Calculated properties

PBEsol run on V3Mn2Fe [P-3m1] finished: calculated density = 7.76 g/cm^3, E_hull (compound itself excluded from the hull) = 6 meV/atom, density of states at the Fermi level = 0.77 per eV per atom
r2SCAN run on NiTh5N4 [R3m] finished: shear modulus = 45 GPa, elastic modulus = 123 GPa
r2SCAN+rVV10 run on indium(III) phosphide finished: calculated density = 4.75 g/cm^3, cohesive energy of the solid = 3.45 eV/atom; vs experiment: density = 4.78 g/cm³ (single crystal, 298 K), cohesive energy = 3.3 eV per atom (zincblende)
r2SCAN+rVV10 run on KCuS [Cmcm] finished: shear modulus = 11 GPa, elastic modulus = 28 GPa
r2SCAN run on Rb2CaSc2Te5 [R3m] finished: mean atomic volume = 34.4 Å³/atom
r2SCAN run on YNi2 [P63/mmc] finished: shear modulus = 45 GPa, elastic modulus = 121 GPa
r2SCAN+rVV10 run on Fe2AlSb [P21] finished: ΔEf = 0.12 eV/atom
r2SCAN run on SrCuScF6 [P21] finished: ΔEf = -3.53 eV/atom
r2SCAN+DMFT at 600 K with a fixed double counting run on Ti3Mn3SnGe2 [P-62m], double counting: fixed, bands: r2scan, kelvin: 600 finished: magnetic-ion share of the DMFT DOS at the gap edge where that share is smaller (0 if gapless or if a wide band sets the gap) = 0.00 %
r2SCAN+rVV10 run on BaMn2Te2S [Pmmn] finished: site magnetic moment (max.) = 3.99 μ_B, magnetisation μ0M = 0.00 T, energy gain of the FM state over the most stable alternative spin configuration = -196 meV per magnetic atom
r2SCAN run on MgSc3GeN5 [R3m] finished: calculated density = 4.37 g/cm^3, E_hull (compound itself excluded from the hull) = 205 meV/atom, cohesive energy of the solid = 5.56 eV/atom
r2SCAN+rVV10 run on FeScGeSe5 [Cmce] finished: site magnetic moment (max.) = 3.48 μ_B, magnetisation μ0M = 0.00 T, energy gain of the FM state over the most stable alternative spin configuration = -99 meV per magnetic atom